calcite (CaCO₃); DFT-PBEsol; a-axis lattice constant 5.007 Å; cell parameter along the c axis 16.86 Å; vs expt.: a = 4.989, c = 17.062 Å (calcite, 299 K, X-ray powder diffraction)
InGaS2 (P63mc), sheet, 2 layers; r2SCAN+D3(BJ) (remark: doubtful); hole effective mass mh* harmonically averaged over directions 4.108 m₀
rutile TiO₂; DFT-PBEsol; static k value 417.6; vs expt.: static permittivity 85 (rutile, ceramic)
AlGa₂As₂Sb (#156), cadmium on the aluminum site, on 1 of 4 sublattice sites; DFT (LDA); substitution energy E_sub 0.91 eV